Simulation summary

crystal; system; method; remark; result
gas-phase reaction of Hf(N(CH3)2)4 with SiHCl3 to form Hf(N(CH3)2)3(SiCl3) and HN(CH3)2; -; r2SCAN-D4//ωB97X-D3(BJ); not checked against measurements; ΔrH(298 K) 45.6 kJ/mol
protolytic elimination of HCl from MoO2Cl2 + HBr to form MoO2BrCl in the gas phase; -; CCSD(T)//ωB97X-D3(BJ); the same calculation in ωB97M-V missed its lab check on transition metals' reaction enthalpies; ΔrH(298 K) -7.5 kJ/mol
protolytic elimination of HCl from GeCl4 + CH3SH to form GeCl3SCH3 in the gas phase; -; PBE0-D3(BJ)//ωB97X-D3(BJ); -; ΔrH(298 K) 3.4 kJ/mol
abstraction reaction AlH(CH3)2 + F → AlH(CH2)(CH3) + HF in the gas phase; -; r2SCAN-D4//ωB97X-D3(BJ); -; ΔrH(298 K) -161.3 kJ/mol
protolytic elimination of HCl from MoCl3F2 + HF to form MoCl2F3 in the gas phase; -; r2SCAN-D4//ωB97X-D3(BJ); the same calculation in ωB97M-V missed its lab check on transition metals' reaction enthalpies; ΔrH(298 K) -6.5 kJ/mol
gas-phase oxidative addition Rh(C2H4)Cp + SiHCl3 → RhH(SiCl3)(C2H4)Cp; -; ωB97M-V//ωB97X-D3(BJ); this method missed its lab check on transition metals' reaction enthalpies; "ΔrH(298 K) -206.9 kJ/mol; ΔG_rxn (100 °C, 1 bar) -139.1 kJ/mol; ΔG_rxn (200 °C, 1 bar) -120.2 kJ/mol; ΔG_rxn (300 °C, 1 bar) -101.4 kJ/mol; ΔG_rxn (400 °C, 1 bar) -82.7 kJ/mol"
ligand exchange Co(acac)2 + SiH2I2 → Co(acac)I + SiH2IOC(CH3)(CHC(CH3)(O)) in the gas phase; acac: acetylacetonate; ωB97M-V//ωB97X-D3(BJ); not checked against measurements; "ΔrH(298 K) 15.7 kJ/mol; ΔG_rxn (100 °C, 1 bar) 8.7 kJ/mol; ΔG_rxn (200 °C, 1 bar) 6.8 kJ/mol; ΔG_rxn (300 °C, 1 bar) 4.9 kJ/mol; ΔG_rxn (400 °C, 1 bar) 3.1 kJ/mol"
the gas-phase protolysis TaH3Cp2 + CH3C(O)OH → TaH3(CH3C(O)O)Cp + CpH; -; r2SCAN-D4//ωB97X-D3(BJ); the same calculation in ωB97M-V missed its lab check on transition metals' reaction enthalpies; ΔrH(298 K) 62.1 kJ/mol
gas-phase formation of TaH3(CH3O)2 and SiH3OCH3 from TaH2(CH3O)3 and SiH4 via ligand exchange; -; r2SCAN-D4//ωB97X-D3(BJ); not checked against measurements; ΔrH(298 K) 73.9 kJ/mol
protolytic elimination of HCl from WO(NH2)2Cl2 + NH3 to form WO(NH2)3Cl in the gas phase; -; PW6B95-D3(BJ)//ωB97X-D3(BJ); the same calculation in ωB97M-V missed its lab check on transition metals' reaction enthalpies; ΔrH(298 K) 33.1 kJ/mol
gas-phase reaction CH2CCHCHCHCCH → CH2CCHCCCCH + H2; -; r2SCAN+rVV10//PBE0-D3(BJ); not checked against measurements; ΔrH(298 K) 178.7 kJ/mol
gas-phase protolysis Hf(N(CH3)2)3Cp + HCOOH → Hf(N(CH3)2)3(HCOO) + CpH; -; ωB97M-V//ωB97X-D3(BJ); this method missed its lab check on transition metals' reaction enthalpies; "ΔrH(298 K) -26.5 kJ/mol; ΔG_rxn (100 °C, 1 bar) -29.1 kJ/mol; ΔG_rxn (200 °C, 1 bar) -29.8 kJ/mol; ΔG_rxn (300 °C, 1 bar) -30.5 kJ/mol; ΔG_rxn (400 °C, 1 bar) -31.3 kJ/mol"
MoOF4 + SiH2Cl2 → MoO(SiHCl2)F3 + HF (silylation, gas phase); -; ωB97M-V//ωB97X-D3(BJ); not checked against measurements; "ΔrH(298 K) 89.2 kJ/mol; ΔG_rxn (100 °C, 1 bar) 91.3 kJ/mol; ΔG_rxn (200 °C, 1 bar) 92.4 kJ/mol; ΔG_rxn (300 °C, 1 bar) 93.4 kJ/mol; ΔG_rxn (400 °C, 1 bar) 94.4 kJ/mol"
the gas-phase abstraction Si(CH3)3(N(CH3)2) + Cl → Si(CH2)(CH3)2(N(CH3)2) + HCl; -; ωB97M-V//ωB97X-D3(BJ); -; "ΔrH(298 K) -7.5 kJ/mol; ΔG_rxn (100 °C, 1 bar) -18.4 kJ/mol; ΔG_rxn (200 °C, 1 bar) -21.3 kJ/mol; ΔG_rxn (300 °C, 1 bar) -24.2 kJ/mol; ΔG_rxn (400 °C, 1 bar) -27.1 kJ/mol"
gas-phase protolysis Pt(CH3)2Cp(OH) + H2O → Pt(CH3)Cp(OH)2 + CH4; -; PW6B95-D3(BJ)//ωB97X-D3(BJ); the same calculation in ωB97M-V missed its lab check on transition metals' reaction enthalpies; ΔrH(298 K) 26.4 kJ/mol
protolytic elimination of HCl from Nb(CH3O)Cl4 + CH3OH to form Nb(CH3O)2Cl3 in the gas phase; -; CCSD(T)//ωB97X-D3(BJ); the same calculation in ωB97M-V missed its lab check on transition metals' reaction enthalpies; ΔrH(298 K) -32.3 kJ/mol
gas-phase reaction Mo(MeCp)(CO)(NO) + SiF(OH)(OSiH3)2 → MoH(OSiF(OSiH3)2)(MeCp)(CO)(NO); "second reactant: a molecular model of a silanol beside a fluoride; surface modeled: silica"; PW6B95-D3(BJ)//ωB97X-D3(BJ); "not checked against measurements; the path may end in a higher isomer of the product"; ΔrH(298 K) -129.9 kJ/mol
gas-phase formation of SiCl2(CH3)2 and Al(CH3)2Cl from SiCl3CH3 and Al(CH3)3 via ligand exchange; -; PW6B95-D3(BJ)//ωB97X-D3(BJ); not checked against measurements; ΔrH(298 K) -88.6 kJ/mol
the gas-phase oxidative addition MoI4 + H2O → MoH(OH)I4; -; CCSD(T)//ωB97X-D3(BJ); the same calculation in ωB97M-V missed its lab check on transition metals' reaction enthalpies; ΔrH(298 K) 91.6 kJ/mol
protolytic elimination of HF from Nb(OH)3F2 + H2O to form Nb(OH)4F in the gas phase; -; PBE0-D3(BJ)//ωB97X-D3(BJ); the same calculation in ωB97M-V missed its lab check on transition metals' reaction enthalpies; ΔrH(298 K) 36.1 kJ/mol
abstraction reaction BCl3 + GeH3 → BCl2 + GeH3Cl in the gas phase; -; PW6B95-D3(BJ)//ωB97X-D3(BJ); -; ΔrH(298 K) 84.9 kJ/mol
gas-phase reaction Si(CH3)2(N(CH3)2)2 + Si(OH)3(Si(OH)3) → Si(CH3)2(N(CH3)2)(Si(OH)3) + Si(OH)3(N(CH3)2); "second reactant: a molecular model of an oxygen vacancy, which is an Si-Si bond; surface modeled: silica"; ωB97M-V//ωB97X-D3(BJ); not checked against measurements; "ΔrH(298 K) -6.7 kJ/mol; ΔG_rxn (100 °C, 1 bar) -10.9 kJ/mol; ΔG_rxn (200 °C, 1 bar) -12.1 kJ/mol; ΔG_rxn (300 °C, 1 bar) -13.3 kJ/mol; ΔG_rxn (400 °C, 1 bar) -14.6 kJ/mol"
bimolecular oxidative-addition reaction between Rh(CH2CHCH2)(CO)2(g) and N2H4(g) producing Rh(CH2CHCH2)(NH2)2(CO)2(g); -; CCSD(T)//ωB97X-D3(BJ); "the same calculation in ωB97M-V missed its lab check on transition metals' reaction enthalpies; a species has a lower, rearranged form"; ΔrH(298 K) 20.4 kJ/mol
ligand exchange Pt(acac)2 + BCl3 → Pt(acac)Cl + BCl2OC(CH3)(CHC(CH3)(O)) in the gas phase; acac: acetylacetonate; PBE0-D3(BJ)//ωB97X-D3(BJ); not checked against measurements; ΔrH(298 K) 18.6 kJ/mol
the gas-phase protolysis W(NH2)Cl4 + NH3 → W(NH2)2Cl3 + HCl; -; PBE0-D3(BJ)//ωB97X-D3(BJ); "the same calculation in ωB97M-V missed its lab check on transition metals' reaction enthalpies; strong spin-orbit coupling is left out"; ΔrH(298 K) 17.1 kJ/mol
gas-phase formation of NbBr4Cl and SiBrCl3 from NbBr5 and SiCl4 via ligand exchange; -; CCSD(T)//ωB97X-D3(BJ); not checked against measurements; ΔrH(298 K) 8.7 kJ/mol
gas-phase silylation Pt(CH3)2(COD) + Si2Cl6 → Pt(SiCl3)(CH3)(COD) + SiCl3CH3; cod: 1,5-cyclooctadiene; PW6B95-D3(BJ)//ωB97X-D3(BJ); not checked against measurements; ΔrH(298 K) -154.5 kJ/mol
gas-phase formation of WH4(O) and BH2Cl from WH3(O)Cl and BH3 via ligand exchange; -; PW6B95-D3(BJ)//ωB97X-D3(BJ); not checked against measurements; ΔrH(298 K) 95.0 kJ/mol
gas-phase addition WOF4 + SiCl(CH3)3 → W(Si(CH3)3(O))ClF4; -; PBE0-D3(BJ)//ωB97X-D3(BJ); not checked against measurements; ΔrH(298 K) -48.0 kJ/mol
bimolecular oxidative-addition reaction between RhCl(PF3)(g) and CH3OH(g) producing RhH(CH3O)Cl(PF3)(g); -; CCSD(T)//ωB97X-D3(BJ); the same calculation in ωB97M-V missed its lab check on transition metals' reaction enthalpies; ΔrH(298 K) -58.2 kJ/mol
protolytic elimination of CH3OH from HfH3(CH3O) + H2 to form HfH4 in the gas phase; -; PW6B95-D3(BJ)//ωB97X-D3(BJ); the same calculation in ωB97M-V missed its lab check on transition metals' reaction enthalpies; ΔrH(298 K) 218.2 kJ/mol
ReCl5 + SiH2Cl2 → Re(SiHCl2)Cl4 + HCl (silylation, gas phase); -; PBE0-D3(BJ)//ωB97X-D3(BJ); "not checked against measurements; strong spin-orbit coupling is left out; an atom bridges the metal and another atom in the product"; ΔrH(298 K) 30.2 kJ/mol